Relaxed structures from a DFT study of these cases:
- a 2-atom Ti cluster on Pt(111)
- a single Ti adatom on Pt(111)
- a 3-atom Ti cluster on Pt(111)
- a 4-atom Ti cluster on Pt(111)
- a 5-atom Ti cluster on Pt(111)
- a 6-atom Ti cluster on Pt(111)

They can include metastable forms and reference structures, such as a clean host or a free molecule. Learned potentials proposed many of the starting structures, and made any amorphous part.

A slab (Pt64Ti), relaxed in r2SCAN+rVV10 with the first 32 atoms held:
65
Lattice="11.1036 0 0 5.5518 9.616 0 0 0 25.3" pbc="T T F"
Pt 1.388 0.801 2
Pt 4.164 0.801 2
Pt 6.94 0.801 2
Pt 9.716 0.801 2
Pt 2.776 3.205 2
Pt 5.552 3.205 2
Pt 8.328 3.205 2
Pt 11.104 3.205 2
Pt 4.164 5.609 2
Pt 6.94 5.609 2
Pt 9.716 5.609 2
Pt 12.492 5.609 2
Pt 5.552 8.013 2
Pt 8.328 8.013 2
Pt 11.104 8.013 2
Pt 13.879 8.013 2
Pt 2.776 1.603 4.266
Pt 5.552 1.603 4.266
Pt 8.328 1.603 4.266
Pt 11.104 1.603 4.266
Pt 4.164 4.007 4.266
Pt 6.94 4.007 4.266
Pt 9.716 4.007 4.266
Pt 12.492 4.007 4.266
Pt 5.552 6.411 4.266
Pt 8.328 6.411 4.266
Pt 11.104 6.411 4.266
Pt 13.879 6.411 4.266
Pt 6.94 8.815 4.266
Pt 9.716 8.815 4.266
Pt 12.492 8.815 4.266
Pt 15.267 8.815 4.266
Pt 2.775 0.001 6.505
Pt 8.326 0 6.506
Pt 11.102 0.001 6.514
Pt 4.158 2.407 6.506
Pt 6.944 2.407 6.507
Pt 9.72 2.409 6.526
Pt 12.484 2.409 6.526
Pt 5.551 4.808 6.506
Pt 8.333 4.811 6.526
Pt 13.87 4.81 6.526
Pt 6.939 7.211 6.514
Pt 9.715 7.204 6.526
Pt 12.488 7.204 6.526
Pt 15.264 7.211 6.514
Pt 11.103 9.61 6.506
Pt 11.101 4.807 6.588
Pt 1.401 0.772 8.807
Pt 4.164 0.803 8.794
Pt 6.932 0.804 8.795
Pt 9.692 0.775 8.808
Pt 2.79 3.195 8.81
Pt 5.549 3.199 8.795
Pt 8.31 3.197 8.809
Pt 4.192 5.605 8.809
Pt 6.904 5.605 8.808
Pt 5.545 8.011 8.8
Pt 8.308 8.041 8.807
Pt 11.1 8.033 8.81
Pt 13.889 8.042 8.809
Pt 11.101 3.076 8.875
Pt 9.602 5.674 8.874
Pt 12.599 5.673 8.873
Ti 11.101 4.808 10.427

A slab (Pt64Ti), relaxed in r2SCAN+rVV10 with the first 32 atoms held:
65
Lattice="11.1036 0 0 5.5518 9.616 0 0 0 25.3" pbc="T T F"
Pt 1.388 0.801 2
Pt 4.164 0.801 2
Pt 6.94 0.801 2
Pt 9.716 0.801 2
Pt 2.776 3.205 2
Pt 5.552 3.205 2
Pt 8.328 3.205 2
Pt 11.104 3.205 2
Pt 4.164 5.609 2
Pt 6.94 5.609 2
Pt 9.716 5.609 2
Pt 12.492 5.609 2
Pt 5.552 8.013 2
Pt 8.328 8.013 2
Pt 11.104 8.013 2
Pt 13.879 8.013 2
Pt 2.776 1.603 4.266
Pt 5.552 1.603 4.266
Pt 8.328 1.603 4.266
Pt 11.104 1.603 4.266
Pt 4.164 4.007 4.266
Pt 6.94 4.007 4.266
Pt 9.716 4.007 4.266
Pt 12.492 4.007 4.266
Pt 5.552 6.411 4.266
Pt 8.328 6.411 4.266
Pt 11.104 6.411 4.266
Pt 13.879 6.411 4.266
Pt 6.94 8.815 4.266
Pt 9.716 8.815 4.266
Pt 12.492 8.815 4.266
Pt 15.267 8.815 4.266
Pt 2.777 0.004 6.511
Pt 5.542 0.003 6.51
Pt 1.399 2.412 6.519
Pt 6.921 2.411 6.518
Pt 9.713 2.408 6.497
Pt 8.315 4.808 6.511
Pt 11.107 4.808 6.511
Pt 4.159 7.193 6.518
Pt 6.933 7.202 6.511
Pt 9.711 7.21 6.511
Pt 12.489 7.203 6.511
Pt 5.553 9.612 6.497
Pt 13.872 9.613 6.496
Pt 4.159 2.42 6.564
Pt 2.786 4.797 6.564
Pt 5.531 4.797 6.564
Pt 1.36 0.78 8.797
Pt 4.153 0.779 8.804
Pt 6.95 0.776 8.794
Pt 9.708 0.799 8.788
Pt 8.346 3.193 8.796
Pt 11.07 3.195 8.797
Pt 6.941 5.612 8.805
Pt 9.704 5.606 8.794
Pt 12.466 5.614 8.805
Pt 5.548 8.037 8.796
Pt 8.317 8.007 8.794
Pt 11.088 8.006 8.792
Pt 13.861 8.037 8.794
Pt 2.658 3.139 8.917
Pt 5.656 3.133 8.914
Pt 4.152 5.738 8.915
Ti 4.16 4.005 10.467

A slab (Pt64Ti), relaxed in RPBE with the first 32 atoms held:
65
Lattice="11.2939 0 0 5.6469 9.7808 0 0 0 25.7336" pbc="T T F"
Pt 1.412 0.815 2.034
Pt 4.235 0.815 2.034
Pt 7.059 0.815 2.034
Pt 9.883 0.815 2.034
Pt 2.824 3.26 2.034
Pt 5.647 3.26 2.034
Pt 8.471 3.26 2.034
Pt 11.294 3.26 2.034
Pt 4.235 5.705 2.034
Pt 7.059 5.705 2.034
Pt 9.883 5.705 2.034
Pt 12.706 5.705 2.034
Pt 5.647 8.15 2.034
Pt 8.471 8.15 2.034
Pt 11.294 8.15 2.034
Pt 14.117 8.15 2.034
Pt 2.824 1.631 4.339
Pt 5.647 1.631 4.339
Pt 8.471 1.631 4.339
Pt 11.294 1.631 4.339
Pt 4.235 4.076 4.339
Pt 7.059 4.076 4.339
Pt 9.883 4.076 4.339
Pt 12.706 4.076 4.339
Pt 5.647 6.521 4.339
Pt 8.471 6.521 4.339
Pt 11.294 6.521 4.339
Pt 14.117 6.521 4.339
Pt 7.059 8.966 4.339
Pt 9.883 8.966 4.339
Pt 12.706 8.966 4.339
Pt 15.529 8.966 4.339
Pt 2.823 0.001 6.611
Pt 8.47 0 6.611
Pt 11.293 0.004 6.619
Pt 4.23 2.448 6.613
Pt 7.063 2.448 6.613
Pt 9.887 2.452 6.632
Pt 12.7 2.452 6.632
Pt 5.646 4.891 6.611
Pt 8.478 4.892 6.632
Pt 14.109 4.892 6.632
Pt 7.061 7.335 6.619
Pt 9.885 7.328 6.632
Pt 12.702 7.328 6.633
Pt 15.526 7.335 6.619
Pt 11.293 9.776 6.613
Pt 11.294 4.891 6.697
Pt 1.431 0.788 8.949
Pt 4.239 0.818 8.936
Pt 7.053 0.818 8.936
Pt 9.863 0.787 8.949
Pt 5.646 3.256 8.935
Pt 4.269 5.704 8.949
Pt 7.023 5.704 8.949
Pt 5.647 8.152 8.938
Pt 8.455 8.182 8.949
Pt 14.132 8.182 8.949
Pt 11.293 3.121 9.026
Pt 2.839 3.251 8.952
Pt 8.451 3.25 8.952
Pt 9.76 5.775 9.025
Pt 12.825 5.775 9.026
Pt 11.293 8.17 8.952
Ti 11.292 4.891 10.575

A slab (Pt64Ti), relaxed in PBEsol with the first 32 atoms held:
65
Lattice="11.0829 0 0 5.5415 9.5981 0 0 0 25.2529" pbc="T T F"
Pt 1.386 0.799 1.996
Pt 4.156 0.799 1.996
Pt 6.927 0.799 1.996
Pt 9.698 0.799 1.996
Pt 2.771 3.199 1.996
Pt 5.542 3.199 1.996
Pt 8.312 3.199 1.996
Pt 11.083 3.199 1.996
Pt 4.156 5.599 1.996
Pt 6.927 5.599 1.996
Pt 9.698 5.599 1.996
Pt 12.469 5.599 1.996
Pt 5.542 7.998 1.996
Pt 8.312 7.998 1.996
Pt 11.083 7.998 1.996
Pt 13.853 7.998 1.996
Pt 2.771 1.6 4.258
Pt 5.542 1.6 4.258
Pt 8.312 1.6 4.258
Pt 11.083 1.6 4.258
Pt 4.156 4 4.258
Pt 6.927 4 4.258
Pt 9.698 4 4.258
Pt 12.469 4 4.258
Pt 5.542 6.399 4.258
Pt 8.312 6.399 4.258
Pt 11.083 6.399 4.258
Pt 13.853 6.399 4.258
Pt 6.927 8.799 4.258
Pt 9.698 8.799 4.258
Pt 12.469 8.799 4.258
Pt 15.239 8.799 4.258
Pt 2.772 0.001 6.491
Pt 8.311 0.001 6.491
Pt 11.083 0.003 6.499
Pt 4.153 2.402 6.493
Pt 6.929 2.402 6.493
Pt 9.701 2.405 6.509
Pt 12.465 2.405 6.509
Pt 5.541 4.798 6.491
Pt 8.318 4.8 6.509
Pt 13.848 4.801 6.509
Pt 6.929 7.198 6.499
Pt 9.7 7.194 6.509
Pt 12.466 7.194 6.509
Pt 15.237 7.198 6.499
Pt 11.083 9.595 6.493
Pt 11.083 4.8 6.565
Pt 1.401 0.776 8.779
Pt 4.159 0.802 8.768
Pt 6.924 0.802 8.768
Pt 9.682 0.776 8.779
Pt 11.082 3.078 8.84
Pt 2.786 3.191 8.783
Pt 5.541 3.197 8.768
Pt 8.295 3.19 8.783
Pt 4.185 5.599 8.778
Pt 6.897 5.599 8.779
Pt 9.591 5.66 8.841
Pt 12.573 5.66 8.841
Pt 5.542 8 8.771
Pt 8.299 8.025 8.779
Pt 11.083 8.017 8.783
Pt 13.867 8.025 8.778
Ti 11.082 4.799 10.407

A slab (Pt64Ti2), relaxed in r2SCAN+rVV10 with the first 32 atoms held:
66
Lattice="11.1036 0 0 5.5518 9.616 0 0 0 25.3" pbc="T T F"
Pt 1.388 0.801 2
Pt 4.164 0.801 2
Pt 6.94 0.801 2
Pt 9.716 0.801 2
Pt 2.776 3.205 2
Pt 5.552 3.205 2
Pt 8.328 3.205 2
Pt 11.104 3.205 2
Pt 4.164 5.609 2
Pt 6.94 5.609 2
Pt 9.716 5.609 2
Pt 12.492 5.609 2
Pt 5.552 8.013 2
Pt 8.328 8.013 2
Pt 11.104 8.013 2
Pt 13.879 8.013 2
Pt 2.776 1.603 4.266
Pt 5.552 1.603 4.266
Pt 8.328 1.603 4.266
Pt 11.104 1.603 4.266
Pt 4.164 4.007 4.266
Pt 6.94 4.007 4.266
Pt 9.716 4.007 4.266
Pt 12.492 4.007 4.266
Pt 5.552 6.411 4.266
Pt 8.328 6.411 4.266
Pt 11.104 6.411 4.266
Pt 13.879 6.411 4.266
Pt 6.94 8.815 4.266
Pt 9.716 8.815 4.266
Pt 12.492 8.815 4.266
Pt 15.267 8.815 4.266
Pt 0.034 0.029 6.513
Pt 2.822 0.012 6.541
Pt 5.567 0.016 6.543
Pt 8.355 0.028 6.506
Pt 4.19 2.4 6.528
Pt 6.978 2.437 6.502
Pt 9.745 2.437 6.515
Pt 12.504 2.434 6.513
Pt 5.58 4.819 6.492
Pt 13.883 4.818 6.503
Pt 4.186 7.228 6.488
Pt 6.954 7.236 6.506
Pt 12.509 7.235 6.514
Pt 8.366 4.85 6.551
Pt 11.09 4.867 6.588
Pt 9.727 7.213 6.628
Pt 1.433 0.859 8.794
Pt 7.035 0.899 8.776
Pt 9.779 0.876 8.785
Pt 2.832 3.238 8.792
Pt 5.621 3.262 8.787
Pt 8.409 3.295 8.811
Pt 11.13 3.281 8.813
Pt 4.217 5.638 8.761
Pt 6.992 5.635 8.796
Ti 9.703 5.572 8.79
Pt 12.584 5.625 8.798
Pt 5.557 8.046 8.79
Pt 8.22 7.999 8.833
Pt 11.261 8.15 8.807
Pt 13.973 8.066 8.769
Pt 4.227 0.909 8.973
Ti 9.625 8.618 10.544
Pt 10.889 6.465 10.776

A slab (Pt64Ti2), relaxed in RPBE with the first 32 atoms held:
66
Lattice="11.2939 0 0 5.6469 9.7808 0 0 0 25.7336" pbc="T T F"
Pt 1.412 0.815 2.034
Pt 4.235 0.815 2.034
Pt 7.059 0.815 2.034
Pt 9.883 0.815 2.034
Pt 2.824 3.26 2.034
Pt 5.647 3.26 2.034
Pt 8.471 3.26 2.034
Pt 11.294 3.26 2.034
Pt 4.235 5.705 2.034
Pt 7.059 5.705 2.034
Pt 9.883 5.705 2.034
Pt 12.706 5.705 2.034
Pt 5.647 8.15 2.034
Pt 8.471 8.15 2.034
Pt 11.294 8.15 2.034
Pt 14.117 8.15 2.034
Pt 2.824 1.631 4.339
Pt 5.647 1.631 4.339
Pt 8.471 1.631 4.339
Pt 11.294 1.631 4.339
Pt 4.235 4.076 4.339
Pt 7.059 4.076 4.339
Pt 9.883 4.076 4.339
Pt 12.706 4.076 4.339
Pt 5.647 6.521 4.339
Pt 8.471 6.521 4.339
Pt 11.294 6.521 4.339
Pt 14.117 6.521 4.339
Pt 7.059 8.966 4.339
Pt 9.883 8.966 4.339
Pt 12.706 8.966 4.339
Pt 15.529 8.966 4.339
Pt 0.031 0.021 6.622
Pt 2.867 0.005 6.649
Pt 8.493 0.023 6.613
Pt 4.256 2.436 6.636
Pt 7.09 2.473 6.609
Pt 9.906 2.475 6.622
Pt 12.715 2.468 6.62
Pt 5.669 4.894 6.601
Pt 14.111 4.898 6.615
Pt 4.252 7.344 6.596
Pt 7.071 7.352 6.613
Pt 12.717 7.353 6.627
Pt 5.658 0.006 6.655
Pt 8.509 4.933 6.661
Pt 11.275 4.947 6.698
Pt 9.891 7.335 6.749
Pt 1.459 0.867 8.939
Pt 7.157 0.908 8.921
Pt 9.945 0.882 8.929
Pt 2.876 3.286 8.935
Pt 5.713 3.308 8.934
Pt 4.279 5.725 8.905
Pt 7.111 5.722 8.939
Ti 9.884 5.665 8.924
Pt 5.645 8.172 8.934
Pt 14.213 8.197 8.915
Pt 8.552 3.35 8.953
Pt 11.315 3.33 8.955
Pt 12.776 5.718 8.958
Pt 8.347 8.128 8.989
Pt 11.462 8.281 8.977
Pt 4.303 0.912 9.129
Ti 9.782 8.755 10.709
Pt 11.036 6.582 10.99

A slab (Pt64Ti2), relaxed in PBEsol with the first 32 atoms held:
66
Lattice="11.0829 0 0 5.5415 9.5981 0 0 0 25.2529" pbc="T T F"
Pt 1.386 0.799 1.996
Pt 4.156 0.799 1.996
Pt 6.927 0.799 1.996
Pt 9.698 0.799 1.996
Pt 2.771 3.199 1.996
Pt 5.542 3.199 1.996
Pt 8.312 3.199 1.996
Pt 11.083 3.199 1.996
Pt 4.156 5.599 1.996
Pt 6.927 5.599 1.996
Pt 9.698 5.599 1.996
Pt 12.469 5.599 1.996
Pt 5.542 7.998 1.996
Pt 8.312 7.998 1.996
Pt 11.083 7.998 1.996
Pt 13.853 7.998 1.996
Pt 2.771 1.6 4.258
Pt 5.542 1.6 4.258
Pt 8.312 1.6 4.258
Pt 11.083 1.6 4.258
Pt 4.156 4 4.258
Pt 6.927 4 4.258
Pt 9.698 4 4.258
Pt 12.469 4 4.258
Pt 5.542 6.399 4.258
Pt 8.312 6.399 4.258
Pt 11.083 6.399 4.258
Pt 13.853 6.399 4.258
Pt 6.927 8.799 4.258
Pt 9.698 8.799 4.258
Pt 12.469 8.799 4.258
Pt 15.239 8.799 4.258
Pt 0.019 0.015 6.499
Pt 2.799 0 6.526
Pt 5.543 0.006 6.524
Pt 8.324 0.015 6.494
Pt 4.165 2.388 6.511
Pt 6.946 2.421 6.486
Pt 9.713 2.419 6.499
Pt 12.469 2.416 6.499
Pt 5.553 4.799 6.479
Pt 8.34 4.831 6.536
Pt 13.844 4.8 6.492
Pt 4.165 7.202 6.477
Pt 6.93 7.211 6.491
Pt 12.473 7.207 6.501
Pt 11.057 4.843 6.57
Pt 9.697 7.19 6.604
Pt 4.182 5.607 8.741
Pt 13.922 8.029 8.748
Pt 1.404 0.835 8.772
Pt 9.736 0.845 8.76
Pt 6.996 0.874 8.757
Pt 2.799 3.211 8.767
Pt 5.577 3.23 8.761
Pt 11.085 3.249 8.782
Pt 8.362 3.258 8.767
Ti 9.673 5.547 8.773
Pt 6.949 5.605 8.759
Pt 12.53 5.596 8.782
Pt 5.529 8.011 8.763
Pt 8.194 7.964 8.815
Pt 11.216 8.113 8.781
Pt 4.193 0.877 8.929
Ti 9.591 8.579 10.533
Pt 10.85 6.444 10.757

A slab (Pt64Ti3, net moment 2.1 μB), relaxed in r2SCAN+rVV10 with the first 32 atoms held:
67
Lattice="11.1036 0 0 5.5518 9.616 0 0 0 25.3" pbc="T T F"
Pt 1.388 0.801 2
Pt 4.164 0.801 2
Pt 6.94 0.801 2
Pt 9.716 0.801 2
Pt 2.776 3.205 2
Pt 5.552 3.205 2
Pt 8.328 3.205 2
Pt 11.104 3.205 2
Pt 4.164 5.609 2
Pt 6.94 5.609 2
Pt 9.716 5.609 2
Pt 12.492 5.609 2
Pt 5.552 8.013 2
Pt 8.328 8.013 2
Pt 11.104 8.013 2
Pt 13.879 8.013 2
Pt 2.776 1.603 4.266
Pt 5.552 1.603 4.266
Pt 8.328 1.603 4.266
Pt 11.104 1.603 4.266
Pt 4.164 4.007 4.266
Pt 6.94 4.007 4.266
Pt 9.716 4.007 4.266
Pt 12.492 4.007 4.266
Pt 5.552 6.411 4.266
Pt 8.328 6.411 4.266
Pt 11.104 6.411 4.266
Pt 13.879 6.411 4.266
Pt 6.94 8.815 4.266
Pt 9.716 8.815 4.266
Pt 12.492 8.815 4.266
Pt 15.267 8.815 4.266
Pt 1.396 2.396 6.516
Pt 4.162 2.417 6.511
Pt 6.927 2.397 6.515
Pt 9.714 2.391 6.477
Pt 8.316 4.814 6.476
Pt 11.111 4.813 6.475
Pt 9.712 7.224 6.516
Pt 8.311 9.607 6.511
Pt 11.113 9.608 6.51
Pt 2.791 4.836 6.562
Pt 5.53 4.836 6.561
Pt 6.901 7.212 6.562
Pt 12.522 7.213 6.562
Pt 15.262 7.21 6.643
Pt 5.532 9.583 6.562
Pt 13.892 9.584 6.562
Pt 1.395 0.815 8.816
Pt 4.155 0.797 8.786
Pt 6.916 0.817 8.816
Pt 9.708 0.975 8.827
Pt 2.76 3.177 8.817
Pt 5.553 3.179 8.816
Pt 8.331 3.208 8.797
Pt 11.087 3.208 8.8
Pt 7.085 5.517 8.826
Pt 12.331 5.518 8.825
Pt 9.708 5.595 8.8
Pt 8.342 8.014 8.816
Pt 11.07 8.015 8.817
Pt 4.154 5.521 9.055
Pt 5.612 8.049 9.056
Pt 13.798 8.051 9.055
Ti 5.856 6.222 10.595
Ti 13.555 6.224 10.594
Ti 15.255 9.173 10.595

A slab (Pt64Ti3, net moment 1.1 μB), relaxed in r2SCAN+rVV10 with the first 32 atoms held:
67
Lattice="11.1036 0 0 5.5518 9.616 0 0 0 25.3" pbc="T T F"
Pt 1.388 0.801 2
Pt 4.164 0.801 2
Pt 6.94 0.801 2
Pt 9.716 0.801 2
Pt 2.776 3.205 2
Pt 5.552 3.205 2
Pt 8.328 3.205 2
Pt 11.104 3.205 2
Pt 4.164 5.609 2
Pt 6.94 5.609 2
Pt 9.716 5.609 2
Pt 12.492 5.609 2
Pt 5.552 8.013 2
Pt 8.328 8.013 2
Pt 11.104 8.013 2
Pt 13.879 8.013 2
Pt 2.776 1.603 4.266
Pt 5.552 1.603 4.266
Pt 8.328 1.603 4.266
Pt 11.104 1.603 4.266
Pt 4.164 4.007 4.266
Pt 6.94 4.007 4.266
Pt 9.716 4.007 4.266
Pt 12.492 4.007 4.266
Pt 5.552 6.411 4.266
Pt 8.328 6.411 4.266
Pt 11.104 6.411 4.266
Pt 13.879 6.411 4.266
Pt 6.94 8.815 4.266
Pt 9.716 8.815 4.266
Pt 12.492 8.815 4.266
Pt 15.267 8.815 4.266
Pt 1.389 2.401 6.511
Pt 6.932 2.401 6.511
Pt 9.713 2.403 6.525
Pt 5.552 4.805 6.512
Pt 8.324 4.811 6.511
Pt 11.102 4.812 6.511
Pt 13.874 4.806 6.511
Pt 15.264 7.214 6.511
Pt 5.552 9.612 6.511
Pt 13.873 9.612 6.512
Pt 4.161 2.378 6.552
Pt 6.958 7.223 6.552
Pt 9.712 7.219 6.583
Pt 12.467 7.224 6.552
Pt 8.332 9.61 6.583
Pt 11.092 9.61 6.583
Pt 9.71 0.792 8.829
Pt 1.231 0.887 8.821
Pt 7.085 0.886 8.822
Pt 2.764 3.238 8.834
Pt 5.551 3.238 8.835
Pt 8.315 3.206 8.829
Pt 11.103 3.206 8.829
Pt 9.71 5.432 8.821
Pt 4.158 5.607 8.812
Pt 6.906 5.583 8.835
Pt 12.513 5.584 8.834
Pt 5.513 7.999 8.835
Pt 13.907 7.998 8.835
Pt 4.157 0.887 8.97
Pt 8.245 7.965 8.968
Pt 11.175 7.968 8.97
Ti 2.494 0.152 10.559
Ti 5.818 0.157 10.56
Ti 9.71 6.893 10.559

A slab (Pt64Ti3), relaxed in r2SCAN+rVV10 with the first 32 atoms held:
67
Lattice="11.1036 0 0 5.5518 9.616 0 0 0 25.3" pbc="T T F"
Pt 1.388 0.801 2
Pt 4.164 0.801 2
Pt 6.94 0.801 2
Pt 9.716 0.801 2
Pt 2.776 3.205 2
Pt 5.552 3.205 2
Pt 8.328 3.205 2
Pt 11.104 3.205 2
Pt 4.164 5.609 2
Pt 6.94 5.609 2
Pt 9.716 5.609 2
Pt 12.492 5.609 2
Pt 5.552 8.013 2
Pt 8.328 8.013 2
Pt 11.104 8.013 2
Pt 13.879 8.013 2
Pt 2.776 1.603 4.266
Pt 5.552 1.603 4.266
Pt 8.328 1.603 4.266
Pt 11.104 1.603 4.266
Pt 4.164 4.007 4.266
Pt 6.94 4.007 4.266
Pt 9.716 4.007 4.266
Pt 12.492 4.007 4.266
Pt 5.552 6.411 4.266
Pt 8.328 6.411 4.266
Pt 11.104 6.411 4.266
Pt 13.879 6.411 4.266
Pt 6.94 8.815 4.266
Pt 9.716 8.815 4.266
Pt 12.492 8.815 4.266
Pt 15.267 8.815 4.266
Pt 2.789 0.004 6.543
Pt 5.536 0.006 6.522
Pt 8.318 0.01 6.51
Pt 4.165 2.392 6.534
Pt 6.947 2.413 6.52
Pt 9.74 2.396 6.544
Pt 12.486 2.412 6.521
Pt 2.805 4.828 6.502
Pt 5.554 4.816 6.515
Pt 8.317 4.818 6.517
Pt 11.117 4.79 6.518
Pt 9.709 7.197 6.502
Pt 12.502 7.219 6.498
Pt 4.2 7.247 6.575
Pt 6.912 7.252 6.574
Pt 5.558 9.601 6.629
Pt 6.904 0.798 8.803
Pt 9.576 0.752 8.837
Pt 1.455 0.918 8.803
Pt 5.564 3.248 8.8
Pt 8.332 3.217 8.794
Pt 2.827 3.288 8.781
Pt 6.9 5.63 8.815
Pt 9.76 5.564 8.794
Pt 12.527 5.639 8.788
Pt 4.205 5.682 8.828
Pt 8.368 7.864 8.815
Ti 5.556 7.984 8.841
Pt 11.116 8.008 8.783
Pt 13.899 8.013 8.808
Pt 4.223 0.848 8.941
Pt 11.137 3.269 8.973
Ti 10.918 1.348 10.582
Ti 8.197 9.324 10.56
Pt 5.943 8.681 11.381

A slab (Pt64Ti3), relaxed in RPBE with the first 32 atoms held:
67
Lattice="11.2939 0 0 5.6469 9.7808 0 0 0 25.7336" pbc="T T F"
Pt 1.412 0.815 2.034
Pt 4.235 0.815 2.034
Pt 7.059 0.815 2.034
Pt 9.883 0.815 2.034
Pt 2.824 3.26 2.034
Pt 5.647 3.26 2.034
Pt 8.471 3.26 2.034
Pt 11.294 3.26 2.034
Pt 4.235 5.705 2.034
Pt 7.059 5.705 2.034
Pt 9.883 5.705 2.034
Pt 12.706 5.705 2.034
Pt 5.647 8.15 2.034
Pt 8.471 8.15 2.034
Pt 11.294 8.15 2.034
Pt 14.117 8.15 2.034
Pt 2.824 1.631 4.339
Pt 5.647 1.631 4.339
Pt 8.471 1.631 4.339
Pt 11.294 1.631 4.339
Pt 4.235 4.076 4.339
Pt 7.059 4.076 4.339
Pt 9.883 4.076 4.339
Pt 12.706 4.076 4.339
Pt 5.647 6.521 4.339
Pt 8.471 6.521 4.339
Pt 11.294 6.521 4.339
Pt 14.117 6.521 4.339
Pt 7.059 8.966 4.339
Pt 9.883 8.966 4.339
Pt 12.706 8.966 4.339
Pt 15.529 8.966 4.339
Pt 1.422 2.439 6.622
Pt 7.047 2.439 6.622
Pt 9.881 2.433 6.586
Pt 4.234 2.461 6.619
Pt 8.459 4.897 6.586
Pt 11.304 4.897 6.586
Pt 9.882 7.348 6.622
Pt 8.456 9.773 6.619
Pt 11.307 9.773 6.619
Pt 2.841 4.922 6.671
Pt 5.628 4.922 6.67
Pt 4.234 7.336 6.748
Pt 7.022 7.336 6.67
Pt 12.741 7.336 6.671
Pt 5.628 9.75 6.67
Pt 14.134 9.75 6.671
Pt 4.234 0.815 8.933
Pt 8.478 3.266 8.941
Pt 11.282 3.266 8.941
Pt 9.88 5.694 8.941
Pt 1.427 0.836 8.961
Pt 7.039 0.836 8.961
Pt 9.88 1 8.986
Pt 2.812 3.234 8.961
Pt 5.655 3.234 8.961
Pt 7.217 5.613 8.986
Pt 12.544 5.613 8.987
Pt 8.495 8.155 8.961
Pt 11.265 8.155 8.961
Pt 4.232 5.613 9.212
Pt 5.724 8.196 9.211
Pt 14.035 8.196 9.212
Ti 5.953 6.342 10.759
Ti 13.807 6.342 10.76
Ti 15.527 9.321 10.759

A slab (Pt64Ti3), relaxed in PBEsol with the first 32 atoms held:
67
Lattice="11.0829 0 0 5.5415 9.5981 0 0 0 25.2529" pbc="T T F"
Pt 1.386 0.799 1.996
Pt 4.156 0.799 1.996
Pt 6.927 0.799 1.996
Pt 9.698 0.799 1.996
Pt 2.771 3.199 1.996
Pt 5.542 3.199 1.996
Pt 8.312 3.199 1.996
Pt 11.083 3.199 1.996
Pt 4.156 5.599 1.996
Pt 6.927 5.599 1.996
Pt 9.698 5.599 1.996
Pt 12.469 5.599 1.996
Pt 5.542 7.998 1.996
Pt 8.312 7.998 1.996
Pt 11.083 7.998 1.996
Pt 13.853 7.998 1.996
Pt 2.771 1.6 4.258
Pt 5.542 1.6 4.258
Pt 8.312 1.6 4.258
Pt 11.083 1.6 4.258
Pt 4.156 4 4.258
Pt 6.927 4 4.258
Pt 9.698 4 4.258
Pt 12.469 4 4.258
Pt 5.542 6.399 4.258
Pt 8.312 6.399 4.258
Pt 11.083 6.399 4.258
Pt 13.853 6.399 4.258
Pt 6.927 8.799 4.258
Pt 9.698 8.799 4.258
Pt 12.469 8.799 4.258
Pt 15.239 8.799 4.258
Pt 1.394 2.391 6.503
Pt 4.154 2.413 6.498
Pt 6.914 2.393 6.503
Pt 9.696 2.387 6.464
Pt 2.786 4.827 6.549
Pt 5.52 4.827 6.549
Pt 8.3 4.805 6.464
Pt 11.09 4.804 6.462
Pt 6.888 7.199 6.549
Pt 9.694 7.211 6.503
Pt 12.499 7.199 6.549
Pt 5.521 9.565 6.549
Pt 8.296 9.589 6.498
Pt 11.093 9.591 6.498
Pt 13.866 9.566 6.549
Pt 15.234 7.196 6.63
Pt 1.392 0.814 8.793
Pt 4.147 0.796 8.763
Pt 6.903 0.816 8.793
Pt 9.69 0.973 8.803
Pt 2.755 3.171 8.793
Pt 5.542 3.173 8.793
Pt 8.315 3.202 8.774
Pt 11.066 3.202 8.776
Pt 7.072 5.507 8.803
Pt 12.308 5.507 8.801
Pt 9.69 5.585 8.776
Pt 8.327 7.999 8.793
Pt 11.05 8.001 8.793
Pt 4.147 5.511 9.031
Pt 5.602 8.034 9.031
Pt 13.772 8.036 9.031
Ti 5.845 6.21 10.568
Ti 13.53 6.213 10.567
Ti 15.227 9.156 10.568

A slab (Pt64Ti4, net moment 4.3 μB), relaxed in r2SCAN+rVV10 with the first 32 atoms held:
68
Lattice="11.1036 0 0 5.5518 9.616 0 0 0 25.3" pbc="T T F"
Pt 1.388 0.801 2
Pt 4.164 0.801 2
Pt 6.94 0.801 2
Pt 9.716 0.801 2
Pt 2.776 3.205 2
Pt 5.552 3.205 2
Pt 8.328 3.205 2
Pt 11.104 3.205 2
Pt 4.164 5.609 2
Pt 6.94 5.609 2
Pt 9.716 5.609 2
Pt 12.492 5.609 2
Pt 5.552 8.013 2
Pt 8.328 8.013 2
Pt 11.104 8.013 2
Pt 13.879 8.013 2
Pt 2.776 1.603 4.266
Pt 5.552 1.603 4.266
Pt 8.328 1.603 4.266
Pt 11.104 1.603 4.266
Pt 4.164 4.007 4.266
Pt 6.94 4.007 4.266
Pt 9.716 4.007 4.266
Pt 12.492 4.007 4.266
Pt 5.552 6.411 4.266
Pt 8.328 6.411 4.266
Pt 11.104 6.411 4.266
Pt 13.879 6.411 4.266
Pt 6.94 8.815 4.266
Pt 9.716 8.815 4.266
Pt 12.492 8.815 4.266
Pt 15.267 8.815 4.266
Pt 2.774 0 6.52
Pt 4.16 2.408 6.52
Pt 6.935 2.402 6.509
Pt 9.718 2.402 6.509
Pt 12.492 2.407 6.519
Pt 5.536 4.816 6.543
Pt 8.326 4.812 6.509
Pt 11.116 4.816 6.543
Pt 6.932 7.212 6.521
Pt 9.718 7.212 6.519
Pt 11.105 9.612 6.52
Pt 13.878 9.6 6.543
Pt 16.651 9.61 6.521
Pt 13.877 4.811 6.553
Pt 12.492 7.21 6.553
Pt 15.261 7.209 6.554
Pt 1.379 0.8 8.824
Pt 4.159 0.8 8.824
Pt 6.925 0.83 8.827
Pt 9.72 0.832 8.827
Pt 5.568 3.18 8.828
Pt 8.323 3.204 8.806
Pt 11.077 3.182 8.829
Pt 6.967 5.599 8.827
Pt 9.68 5.6 8.83
Pt 8.321 8.008 8.824
Pt 2.77 3.091 8.861
Pt 4.231 5.565 8.898
Pt 12.413 5.566 8.898
Pt 5.643 8.067 8.867
Pt 11 8.067 8.862
Pt 13.873 8.096 8.897
Ti 2.77 4.688 10.69
Ti 4.255 7.266 10.691
Ti 12.384 7.269 10.69
Ti 13.864 6.4 12.762
